Simulation summary

Ca3GeO (space group R-3m) was studied in HSE06 hybrid DFT, where its formation energy per atom equals -1.57 eV/atom. trigonal Tl₆W₂TeO₁₈ (space group P321) was studied in r2SCAN+rVV10, where its compression modulus equals 139 GPa. Interstitial H in Th5Be4Ga2Ge2Si3 (space group P-6m2) was studied in r2SCAN meta-GGA, where its interstitial hydrogen binding energy equals 0.35 eV, its relaxation volume Ω_rel of an interstitial hydrogen atom equals 1.7 Å³ and its change in total magnetic moment of the cell on adding one H atom equals 0.00 Bohr magnetons. Within RPBE, rhombohedral La₂AsN (10-14) (space group R-3m) is found to have a DFT (RPBE) adsorption energy for C* of 2.00 eV. Within r2SCAN+rVV10, orthorhombic Sr₃SnH₂ (space group Cmcm) is found to have a mean atomic volume of 26.7 Å^3/atom. L12 LaPb₃ (221) was studied in r2SCAN meta-GGA, where its surface energy σ equals 0.56 J/m^2. Within HSEsol, WBSe3 (space group R3m) is found to have a net spin moment of 0.00 Bohr magnetons per atom. Within r2SCAN meta-GGA, monoclinic SrCa₂N₂ (001) (space group C2/m) is found to have a surface energy σ of 0.77 J/m^2.